Computed values

- BaLaGaO₄ [P2₁/m]: DFT-r2SCAN (remark: elastically unstable) C44 15.8 GPa, C55 34.5 GPa, C66 0.0 GPa, C15 -25.3 GPa, C25 1.7 GPa, C35 -18.2 GPa
- Mg₂Ir₂Al₃ [C2/m]: DFT-r2SCAN absorptive part of the interband relative permittivity at 3 eV 12, absorptive part of the interband relative permittivity at 5 eV 6.9
- Sc₄GeC₂S [P6̄m2]: DFT-r2SCAN visible light transmittance of a 10 nm film 34 %, energy width ΔE of the hyperbolic window 0.58 eV, avg. Im ε_inter for λ from 800 to 2500 nm 5.0
- V2Rh3 [Immm]: DFT-r2SCAN Re(ε) at 633 nm 12, imaginary part of the dielectric function at 633 nm 53
- Rb₂LiPdF₆ [I4/mmm]: DFT-HSE06 calculated Eg (direct) 2.85 eV
- V₃Cr₃B₈ [Pmm2]: DFT-r2SCAN volume dependence of the magnetic moment, ∂ln m/∂ln V 5.90, bulk modulus 271 GPa
- Ca₃PBr₃ [I4₁32]: r²SCAN+rVV10 K0 29 GPa
- Sr₄Pd [I4/mmm]: r²SCAN+rVV10 G-modulus 10.8 GPa, modulus of elasticity in tension 26.7 GPa, Poisson's ratio σ 0.23, calculated density 3.35 g/cm3, bulk modulus 16.1 GPa, universal elastic anisotropy (AU) 0.17
- Pb₂Np₃S₈ [C2/m]: r²SCAN+rVV10 me*[001] 8.3 m_0, electron effective mass along b 13 m_0
- TiTaNbRh [F4̄3m]: DFT-r2SCAN absorptive part of the interband relative permittivity at 3 eV 17, absorptive part of the interband relative permittivity at 5 eV 13
- NbNiTeSe [Pmna]: r²SCAN+rVV10 per-atom electron population of the occupied Ni(3d) states 8.8, Ni 3d-band center vs. EF (occupied states) -2.11 eV, per-atom electron population of the occupied Nb(4d) states 4.3, Nb 4d-band center vs. EF (occupied states) -2.91 eV, per-atom electron population of the occupied Te(5s) states 1.8, Te 5s-band center vs. EF (occupied states) -11.87 eV
- Tl₂Sc₂ZrSe₆ [C2/m]: r²SCAN+rVV10 minimum zirconium–selenium bond distance d_min 2.69 angstrom, minimum scandium–selenium bond distance d_min 2.70 angstrom, minimum thallium–selenium bond distance d_min 3.23 angstrom
- La₂Pd₃AgSi₄ [P4̄m2]: DFT-r2SCAN (remark: metallic, and in good metals electrons carry most of the heat) K/G 2.14, longitudinal wave velocity 5.23 km s⁻¹, shear-wave speed cs 2.81 km s⁻¹, average sound velocity 3.13 km s⁻¹, TD 352 K, minimum phonon thermal conductivity 0.86 W/m-K
- Ca3Pd2Zn2As4 [P-3m1]: DFT-r2SCAN bare intraband plasma frequency ħω_p 3.57 eV, minimum unscreened plasma energy over polarizations 0.63 eV, lowest plasmon frequency 1.52 eV, spectral width of the transmission window above the plasmon 0.00 eV, solar absorptivity of the opaque material 60 %, visible light transmittance of a 10 nm film 43 %
- Ca₃Rh₄In₄ [I4̄3m]: DFT-r2SCAN absorptive part of the interband relative permittivity at 0.5 eV 79, absorptive part of the interband relative permittivity at 0.75 eV 48, absorptive part of the interband relative permittivity at 1 eV 32, absorptive part of the interband relative permittivity at 1.25 eV 26, absorptive part of the interband relative permittivity at 1.5 eV 26, absorptive part of the interband relative permittivity at 2 eV 11
- TmSb [Fm-3m]: r²SCAN+rVV10 CIE 1976 lightness 69, a* value 1, yellowness (b*) 1, chroma in the CIE L*a*b* colour space 1